Formula; Space group; System; Theory; Remark; Result
α-aluminum(III) oxide; R-3c; Zn in an interstitial position (Zn_i), charge +2, defect conc. 1E20 cm-3, w/o free-carrier scattering; PBEsol (partly with r2SCAN force constants) + T-matrix and Boltzmann transport; "the same calculation in r2SCAN missed its lab check on dopants that give free carriers; the defect's scattering is probably a little low"; "lattice thermal conductivity perpendicular to the c axis at room temperature 26.9 W/mK; c-axis lattice thermal conductivity κ_L at room temperature 27.6 W/mK"
α-cristobalite SiO2(101) terminated by 4.9 non-geminal single silanol groups per nm²; -; "reaction O-Hf(NEtMe)3* + O → O-Hf(NEtMe)2(NMeCHMe)* + OH (hydrogen abstraction by a radical; following O-H* + Hf(NEtMe)4 → O-Hf(NEtMe)3* + HNEtMe; the grafted Hf is bonded to one O and one OH of the surface), periodic surface cell, 1.63 nm²"; ωB97M-V//r2SCAN+rVV10; not checked against measurements; reaction energy from separated reactants to separated products -0.49 eV
gas-phase reaction BCl2(OMe) → BHCl2 + HCHO; -; -; CCSD(T)//PBE0-D3(BJ); not checked against measurements; ΔrH(298 K) 219.5 kJ/mol
amorphous phase of AlN; -; reaction Al-N + H2 → Al-H + H-N of one molecule with one Al-N bond, at one representative 1.97 Å Al–N bond, attacked Al coordinated by 4 N, leaving N by 4 Al at 89°, 107° and 112° to that bond; PBE0-D3(BJ) on r2SCAN+rVV10 geometries; "a learned potential made the glass; leaves out any barrier to the bond's final parting"; calculated Γ-point band gap of the cell at the transition state 4.22 eV
Si(110), with one H on each top Si atom; -; etch step (*Si)(*SiH)2SiH + HCl(g) → (*Si)(*SiH)SiHCl + *SiH2 (HCl breaking the Si-Si chain bond), 1.25 nm² cell; transition-state theory on rev-vdW-DF2//r2SCAN+rVV10; r2SCAN+rVV10 missed its lab check on barriers; "log base 10 of the number of barrier crossings per second per open site from the gas at 25 °C and 1 Torr -22.4; log base 10 of the number of barrier crossings per second per open site from the gas at 250 °C and 1 Torr -11.4; log base 10 of the number of barrier crossings per second per open site from the gas at 600 °C and 1 Torr -5.3; log10 of the rate constant in s⁻¹ for reaction from the adsorbed state at 25 °C -15.8"
amorphous InGaZnO4; -; -; G₀W₀@r2SCAN; "a learned potential made the glass; larger cells give narrower gaps"; calculated band gap with tail states 2.95 eV
the reaction N2* → 2 N* on Si-terminated NiSi2(111); -; -; rev-vdW-DF2; not checked against measurements; reaction energy E_rxn, non-interacting separate adsorbates 1.18 eV
free-standing ZrO2 slab (parent phase: polar orthorhombic Pca21, orientation: (101), cation layers: 8); -; polarization along c, 1 F⁻ adsorbed on the positive surface and 1 H⁺ on the negative surface per 37 Å² cell; PBEsol on r2SCAN+rVV10 geometries; "not checked against measurements; sensitive to the arrangement of H"; vacuum-level shift on going from the negatively to the positively polarised face 0.63 eV
the aqueous equilibrium [Fe(H2O)6]²⁺ + C3H2O4²⁻ ⇌ [Fe(C3H2O4)(H2O)4] + 2 H2O; -; ligand, in any protonation state: malonate; PBE0-D3(BJ)/SMD//B3LYP-D4 with 12 explicit outer waters; "the same calculation in ωB97M-V/SMD missed its lab check; the method's mean absolute error on like measurements is 2.2 log units"; log₁₀ K_bind (25 °C) 6.7
the reaction CH2C(O)CHCC(CC)CC* → CH2C(O)CHCC(C)CC* + C* on Ru(10-11); -; -; rev-vdW-DF2; -; "breaking C–C bond length in the transition state 1.85 Å; modulus of the imaginary harmonic frequency of the transition structure on a rigid slab 458 cm⁻¹; q_Bader(ads) at the TS -2.49 e; E_ZPE(TS) − E_ZPE(IS) -0.08 eV"
free pair of neutral cobalt and niobium atoms; -; most stable electronic state found, E = 0 for the dissociated atoms; scalar-relativistic MP2; not checked against measurements; "pair potential V(r) at r = 0.7 Å 530.1 eV; pair potential V(r) at r = 0.8 Å 291.3 eV; pair potential V(r) at r = 0.9 Å 165.4 eV; pair potential V(r) at r = 1 Å 95.13 eV; pair potential V(r) at r = 1.1 Å 53.63 eV"
clean Ge(001)-(2×1) apart from the reaction site; -; "reaction PH2* → PH* + H* (decomposition of an adsorbed fragment; the group's H moves to a surface Ge atom that is two bonds from its site, and its P atom bonds to a surface Ge atom that is two bonds from its site) at the two atoms of one dimer (Ge-PH2 and Ge-H), periodic surface cell, 2.56 nm²"; RPBE//r2SCAN+rVV10; "r2SCAN+rVV10 missed its lab check on barriers; a bare dimer is flat rather than buckled in some state; a spin crossing wasn't calculated"; "activation energy 1.40 eV; barrier for the reverse reaction 0.62 eV"
a-InGaZnO (In:Ga:Zn = 1:3:2); -; "O atom (bonded to 2 Ga and 1 Zn; 3.11 Å from the defect) at interstitial H (charge -1; as H on metal; nearest metals In at 1.8 Å, Zn at 2.0 Å, In at 2.8 Å, Ga at 2.9 Å and Zn at 3.2 Å)"; r2SCAN; "not checked against measurements; a learned potential made the glass; usually not the lowest form at this charge; without the cell's charged background, about 0.2 eV higher per unit of positive charge; with the core hole its sign may differ"; "O 1s binding energy shift without final-state effects, relative to the O average in the defect-free film -0.33 eV; change in the atom's initial-state O 1s binding energy on introducing the defect -0.05 eV"
polar orthorhombic (Pca21) Hf0.5Zr0.5O2 with La on 6.25% of the cation sites and F on 3.12% of the anion sites; -; stress-free, one quasi-random Hf15Zr15La2O62F2 cell; r2SCAN+rVV10; not checked against measurements; direction-averaged optical permittivity 4.80
aqueous species SiH(NH2)2–SiH3; -; prior to attack on the bond marked by the dash; ωB97M-V/SMD//B3LYP-D4; -; "Si(central)–Si(leaving) Wiberg index 0.96; IAO charge on the central Si atom 1.08 e; intrinsic atomic orbital (IAO) charge of the departing silicon 0.33 e; E_HOMO -9.400 eV; E(LUMO) (may correspond to a diffuse state) 1.116 eV"
amorphous oxide of In and Ga in the atomic ratio 3:1; -; "O atom (of a hydroxyl; neighbours In at 2.20 Å (which has 6 O), In at 2.27 Å (6 O), In at 2.37 Å (5 O); H at 0.977 Å; 0.98 Å from the defect) at interstitial H (charge +1; as a hydroxyl; nearest metals In at 2.5 Å, In at 2.7 Å, In at 2.7 Å, In at 2.9 Å and In at 3.2 Å)"; r2SCAN ΔSCF; "a learned potential made the glass; without the cell's charged background, about 0.2 eV higher per unit of positive charge"; O 1s BE shift vs. mean O BE of the defect-free film 1.74 eV
H3PO4-promoted Si–N bond cleavage by H2O in aqueous solution at a Si(NH2)-NH corner of the silicon nitride model cage Si4(NH)6 (H on the other corners); -; with 3 extra explicit water molecules and 1 M etchant, via an associative route; PBE0-D3(BJ)/SMD//B3LYP-D4; "this method missed its lab check; the change with temperature is unreliable; ωB97M-V's Si-N barriers are far below those from measured etch rates"; "log10 of the Eyring rate constant per bond (s⁻¹) at 80 °C and 1 M etchant 9.7; log10 of the Eyring rate constant per bond (s⁻¹) at 160 °C and 1 M etchant 9.3"
free pair of neutral palladium and bismuth atoms; -; lowest state found, impact parameter b = 0, vs. E_cm; scalar-relativistic LDA; not checked against measurements; "apsis of the collision at 300 eV 1.015 Å; apsis of the collision at 1000 eV 0.761 Å; apsis of the collision at 3000 eV 0.559 Å"
gas-phase dissociative electron attachment e⁻ + Hf(SMe)4 → Hf(SMe)3⁻ + SMe; -; -; ωB97M-V//ωB97X-D3(BJ); "not checked against measurements; a ground state's spin is unsure"; reaction threshold energy from thermochemistry at 0 K 3.24 eV
Ta on W's site in free-standing monolayer WSSe (Janus 2H); -; -; rev-vdW-DF2; -; stable charge state at midgap Fermi level -1 e
transition state 1 of the Si(OH)3-OSi(OH)3 + H2PO4⁻ reaction in water (Si–O scission, cluster model of SiO2); -; "3 further explicit waters, etchant at 1 mol/L, associative path; at this point: Si-O forms"; ωB97M-V/SMD//B3LYP-D4; -; "Wiberg bond index of the Si–O bond to the leaving group 0.69; IAO charge on the central Si atom 1.91 e; intrinsic atomic orbital (IAO) charge of the departing oxygen -1.02 e; Si-O WBO (bond being formed) 0.25"
amorphous Si3N4 with 4.3 NH2 and 4.3 NH per nm²; -; "HfCl4 adsorbed on a full inhibitor layer of pivalic acid (bound by tBuCOOH + NH2* → C5H9O2* + NH3; 3.4 per nm²), 1.16 nm² cell, gas at 10 Pa"; transition-state theory on HSE06-D3(BJ)//r2SCAN+rVV10; "not checked against measurements; one patch of a glass that a learned potential made; the slab has a lower form; with estimated vibrations"; log10 of the equilibrium site occupancy (fraction of sites) by the intact molecule at 250 °C, neglecting reactions -9.1
reaction cyclo[CCHCH2CHCHCHCHCH]* → CHCHCHCHCHCH2CHC* on Al-terminated θ-CuAl2(001); -; -; harmonic transition-state theory on RPBE//rev-vdW-DF2; -; "log10(k_f/s⁻¹) at 200 °C 0.8; log10(k_f/s⁻¹) at 300 °C 3.0; log10(k_f/s⁻¹) at 400 °C 4.5; common logarithm of the rate constant of the back reaction in s⁻¹ at 300 °C -0.1"
amorphous In-Ga-Zn oxide (In:Ga:Zn = 5:1:6); -; "O atom (bonded to 1 Ga and 3 Zn; 3.85 Å from the defect) at an O vacancy (charge 0; the missing O was bonded to 1 In, 1 Ga and 2 Zn; nearest metals Ga at 1.7 Å, In at 1.8 Å, Zn at 1.9 Å, Zn at 2.8 Å and Zn at 2.9 Å)"; r2SCAN; "not checked against measurements; a learned potential made the glass; with the core hole its sign may differ"; "O 1s binding energy shift without final-state effects, relative to the O average in the defect-free film 0.28 eV; change in the atom's initial-state O 1s binding energy on introducing the defect 0.00 eV"